| Formula | Case | Theory | Remark | log10 of the pre-exponential factor in s⁻¹ at 900 °C, including the zero-point contribution |
|---|---|---|---|---|
| Si36N22C28H54 model of a-SiCN:H at 39 at% H | reaction Si-C + H2 → Si-H + H-C of one molecule with one Si-C bond, for cleavage of one typical Si–C bond of length 1.92 Å, Si center bound to 2 N and 2 C, departing C bound to 4 Si, angles at C of 98°, 106° and 108° to the bond | transition-state theory on r²SCAN+rVV10 | not checked against measurements; the glass is a bond-switching model; other bonds change too; no tunnelling or back reaction | 9.1 |